First-principles data

B<sub>4</sub>AsP<sub>3</sub> [No. 215] / PBEsol / CBM effective mass 0.37 m₀
NaBC [No. 194], (11-20)-oriented surface, slab thickness = 7.0 Å / HLE17 / E<sub>vac</sub> − E<sub>CBM</sub> 1.93 eV
Mn<sub>2</sub>IrAl [No. 216], (110)-oriented surface, slab thickness = 6.2 Å / r2SCAN / E<sub>vac</sub> − E<sub>F</sub> 4.56 eV
Zr<sub>3</sub>Zn<sub>3</sub>N [No. 227], vanadium substitutional on Zr, substituted fraction x = 1/12 / r2SCAN / lattice parameter a 12.02 Å / average bond length at the dopant site (2 nearest neighbors) 2.051 Å / change in cell volume per atom -1.617 %